First-principles data

Q: What does ωB97M-V/SMD//B3LYP-D4 give for Si–Si bond rupture in aqueous medium with F⁻ as the etching species (silicon represented by the cluster Si(OH)3–Si(SiH3)3) (3 additional explicit water molecules, 1 M etchant, associative mechanism) (remark: this method missed its lab check)?
A: The electronic energy of the reactant complex relative to the separated reactants is -61.3 kJ/mol, the electronic energy of the first transition state relative to the separated reactants (Si-F forms) is -43.1 kJ/mol, the electronic energy of the first intermediate relative to the separated reactants (adduct) is -61.1 kJ/mol, the electronic energy of the second intermediate relative to the separated reactants (with the bond broken and a new group on the center) is -91.2 kJ/mol, the electronic energy of the third transition state relative to the separated reactants (H transfer) is -51.1 kJ/mol and the electronic energy of the product complex relative to the separated reactants is -138.1 kJ/mol.

Q: What does ωB97M-V/SMD//B3LYP-D4 give for Ge-Si bond breaking by F⁻(aq) in SiGe modeled as a GeH2(SiH3)-SiH3 cluster (2 additional explicit water molecules, 1 M etchant, direct pathway without adduct formation) (remark: this method missed its lab check)?
A: The electronic energy of the reactant complex relative to the separated reactants is -16.0 kJ/mol, the electronic energy of the first transition state relative to the separated reactants (Ge-F forms, Ge-O forms and Ge-Si breaks) is 107.4 kJ/mol, the electronic energy of the intermediate relative to the separated reactants (with the bond broken and a new group on the center) is 96.6 kJ/mol, the electronic energy of the second transition state relative to the separated reactants (H transfer) is 112.9 kJ/mol and the electronic energy of the product complex relative to the separated reactants is -2.3 kJ/mol.

Task: estimate the ωB97M-V/SMD//B3LYP-D4 result for the wet-etch step in which HCl in water breaks the Ge-O bond of the SiGe cluster model GeH(SiH3)2-OH (reactants plus 3 explicit H2O, preformed etchant complex conc. 1 M, associative mechanism) (remark: this method missed its lab check).
Answer: electronic energy of the reactant complex relative to the separated reactants -43.1 kJ/mol, electronic energy of the first transition state relative to the separated reactants (Ge-Cl forms and 2 H transfers) -34.2 kJ/mol, electronic energy of the intermediate relative to the separated reactants (adduct) -64.5 kJ/mol and electronic energy of the product complex relative to the separated reactants -67.4 kJ/mol

Q: What does ωB97M-V/SMD//B3LYP-D4 give for the cleavage of the Si-N bond in Si(NH2)2(OH)-NHSiH3 (a Si3N4 model cluster) by aqueous F⁻ (1 extra explicit H2O, 1 M etchant, associative mechanism) (remark: this method missed its lab check; with so few waters the separated reactants lie too high, so the etchant seems too reactive)?
A: The electronic energy of the reactant complex relative to the separated reactants is -52.1 kJ/mol, the electronic energy of the first transition state relative to the separated reactants (Si-F forms) is -29.0 kJ/mol, the electronic energy of the first intermediate relative to the separated reactants (adduct) is -54.2 kJ/mol, the electronic energy of the second transition state relative to the separated reactants (H transfer) is -1.6 kJ/mol, the electronic energy of the second intermediate relative to the separated reactants (adduct) is -8.1 kJ/mol and the electronic energy of the third transition state relative to the separated reactants (Si-N breaks and H transfer) is -5.6 kJ/mol.

Task: estimate the ωB97M-V/SMD//B3LYP-D4 result for the aqueous cleavage of the Si-N bond of SiF3-NHSiH3 (a cluster model of silicon nitride) by H3PO4 (no further explicit waters, etchant at 1 mol/L, associative path) (remark: this method missed its lab check).
Answer: electronic energy of the reactant complex relative to the separated reactants -22.2 kJ/mol, electronic energy of the first intermediate relative to the separated reactants (adduct) -40.2 kJ/mol, electronic energy of the second transition state relative to the separated reactants (H transfer) -19.6 kJ/mol, electronic energy of the second intermediate relative to the separated reactants (adduct) -76.9 kJ/mol, electronic energy of the third transition state relative to the separated reactants (Si-N breaks and H transfer) -27.7 kJ/mol and electronic energy of the product complex relative to the separated reactants -80.7 kJ/mol

Q: What does ωB97M-V/SMD//B3LYP-D4 give for the aqueous cleavage of the Si-N bond of SiCl(OH)2-NHSiH3 (a cluster model of nitride with leftover Cl) by F⁻ with NH4⁺ (3 further explicit waters, etchant at 1 mol/L, its parts already together, associative path) (remark: this method missed its lab check)?
A: The electronic energy of the reactant complex relative to the separated reactants is -56.2 kJ/mol, the electronic energy of the first transition state relative to the separated reactants (Si-F forms) is -42.4 kJ/mol, the electronic energy of the first intermediate relative to the separated reactants (adduct) is -82.3 kJ/mol, the electronic energy of the second transition state relative to the separated reactants (H transfer) is -15.8 kJ/mol, the electronic energy of the second intermediate relative to the separated reactants (adduct) is -57.6 kJ/mol and the electronic energy of the third transition state relative to the separated reactants (H transfer) is -41.8 kJ/mol.

Q: What does ωB97M-V/SMD//B3LYP-D4 give for Si-Si oxidation in the SiH(SiH3)2-SiH3 silicon cluster model by H2O2(aq) (explicit solvation by 6 extra waters, 1 molar etchant, oxidation in more than one elementary step) (remark: this method missed its lab check)?
A: The electronic energy of the reactant complex relative to the separated reactants is -21.8 kJ/mol, the electronic energy of the first transition state relative to the separated reactants (Si-O forms and 2 H transfers) is 38.6 kJ/mol, the electronic energy of the intermediate relative to the separated reactants (with the bond whole) is 35.1 kJ/mol, the electronic energy of the second transition state relative to the separated reactants (Si-O forms, Si-Si breaks, O-O breaks and H transfer) is 71.4 kJ/mol and the electronic energy of the product complex relative to the separated reactants is -500.1 kJ/mol.

Task: estimate the ωB97M-V/SMD//B3LYP-D4 result for the aqueous HO2⁻ etch step that breaks the In-O bond of the In2O3 model cluster In(OH)2(H2O)-OIn(OH)2(H2O) but not the etchant's O-O bond (pathway with the entering group first bound to the metal, at 1 M etchant with 3 more explicit waters) (remark: this method missed its lab check; includes the metal's uptake of water; the metal may hold too few waters; forms with a further bridge, which can be much lower, were left out).
Answer: electronic energy of the reactant complex relative to the separated reactants -151.2 kJ/mol and electronic energy of the second transition state relative to the separated reactants (H transfer) -132.0 kJ/mol

Task: estimate the ωB97M-V/SMD//B3LYP-D4 result for the Sc-O bond scission of Sc(OH)2(H2O)-OSi(OH)3 by water in aqueous solution, as a cluster model of Sc silicate (pure-water hydrolysis, 3 explicit water molecules added) (remark: this method missed its lab check; includes the metal's uptake of water; the metal may hold too few waters; forms with a further bridge, which can be much lower, were left out).
Answer: electronic energy of the reactant complex relative to the separated reactants -113.2 kJ/mol, electronic energy of the transition state relative to the separated reactants (Sc-O breaks) -65.9 kJ/mol and electronic energy of the product complex relative to the separated reactants -92.9 kJ/mol

Task: estimate the ωB97M-V/SMD//B3LYP-D4 result for the breaking by HF in the presence of H3O⁺, in water, of the Si-Si bond of an edge SiH2-Si on a ten-atom silicon cage capped with H (a (100)-face cluster model of silicon) (extra explicit H2O: 3, etchant: 1 mol/L, preassociated, pathway: direct, no adduct) (remark: this method missed its lab check).
Answer: electronic energy of the reactant complex relative to the separated reactants -24.3 kJ/mol, electronic energy of the transition state relative to the separated reactants (Si-F forms, Si-Si breaks and 4 H transfers) 70.1 kJ/mol and electronic energy of the product complex relative to the separated reactants -86.7 kJ/mol

Task: estimate the ωB97M-V/SMD//B3LYP-D4 result for the aqueous cleavage of the Si-O bond of Si(CH3)(OH)2-OSiH3 (a cluster model of a low-k organosilicate) by acetic acid (3 additional explicit water molecules, 1 M etchant, associative mechanism) (remark: this method missed its lab check).
Answer: electronic energy of the reactant complex relative to the separated reactants -47.7 kJ/mol, electronic energy of the first transition state relative to the separated reactants (Si-O forms and H transfer) 23.8 kJ/mol, electronic energy of the intermediate relative to the separated reactants (adduct) 15.8 kJ/mol, electronic energy of the second transition state relative to the separated reactants (Si-O breaks) 22.2 kJ/mol and electronic energy of the product complex relative to the separated reactants -15.9 kJ/mol

Task: estimate the ωB97M-V/SMD//B3LYP-D4 result for the aqueous cleavage of the Si-O bond of Si(OH)-O at a corner of the cage Si4O6, whose other corners bear H (a cluster model of SiO2) by water (helped by H3PO4) (3 further explicit waters, etchant at 1 mol/L, associative path) (remark: this method missed its lab check).
Answer: electronic energy of the reactant complex relative to the separated reactants -39.3 kJ/mol, electronic energy of the first transition state relative to the separated reactants (Si-O forms) -22.3 kJ/mol, electronic energy of the intermediate relative to the separated reactants (adduct) -34.0 kJ/mol, electronic energy of the second transition state relative to the separated reactants (Si-O breaks and 2 H transfers) 4.4 kJ/mol and electronic energy of the product complex relative to the separated reactants -100.0 kJ/mol